DFT results

We ran SCAN on Ga<sub>2</sub>Cs<sub>2</sub>As<sub>2</sub>O (C2/m, No. 12) (+6.75% shear strain between [100] and [010]) and found that its calculated min. direct gap is 1.259 eV.
When RuSc<sub>2</sub>Mg (P4/mmm, No. 123) is calculated with vdW-DF3-opt2, the volume per atom is 19.8 A^3/atom.
When MoBa<sub>3</sub>O<sub>6</sub> (C2/m, No. 12) (+1.5% biaxial strain in the (001) plane, other dimensions held) is calculated with GGA-PBEsol, the frequency of the lowest Γ-point optical mode (negative values denote imaginary frequencies) is 47.98 cm-1, the one-third of the trace of the high-frequency dielectric tensor is 4.892 and the long-wavelength index of refraction (isotropic average) is 2.212.
We ran HSE06 hybrid DFT on RuV<sub>2</sub> (P-3m1, No. 164) (remark: without LO-TO splitting) and found that its top zone-centre optical mode is 305 cm-1.
When LaCuAs (P63/mmc) is calculated with DFT-LDA, the volume per atom is 20.3 A^3/atom.
When RhIrCaO<sub>6</sub> (P312, No. 149) is calculated with HSE06 hybrid DFT (remark: doubtful), the frequency of the lowest Γ-point optical mode (negative values denote imaginary frequencies) is -1763 cm-1.
We ran GGA-PBEsol on AuSiAs (R3m, No. 160) and found that its heat of formation is -0.01 eV/atom.
When MgCs<sub>2</sub>I<sub>3</sub>Br (Immm, No. 71) is calculated with DFT-LDA (remark: doubtful: it includes the strain energy of another functional's geometry), the ΔE<sub>mix</sub> vs. I4/mmm Cs<sub>2</sub>MgBr<sub>4</sub> and I4/mmm Cs<sub>2</sub>MgI<sub>4</sub> is -7.992 meV per atom.